According to r2SCAN+rVV10, orthorhombic hypochlorous acid [No. 19] has a formation energy of -0.44 eV per atom.
At the DFT (r2SCAN) level, rhombohedral Y2U2S3 [No. 166] shows a formation energy of -1.78 eV per atom.
At the r2SCAN+U level, trigonal CaFe2O6 [No. 162] shows a formation energy of -1.62 eV per atom.
At the DFT (r2SCAN) level, rhombohedral Sr2Ni3Ge2 [No. 166] shows a formation energy of -0.16 eV per atom.
At the r2SCAN+rVV10 level, orthorhombic nickel iodide [No. 62] shows a formation energy of -0.30 eV per atom. Experimentally, NiI2 (R-3m) has a formation enthalpy of -22.4 kcal/mol (298 K).
At the DFT (PBE) level, elpasolite Cs2NaEuCl6 shows a formation energy of -2.04 eV per atom.
At the r2SCAN+rVV10 level, Tl2MgCl4 [I-42m] shows a formation energy of -1.59 eV per atom.
According to DFT (r2SCAN), monoclinic Cu2CdSe6 [No. 14] has a formation energy of -0.23 eV per atom.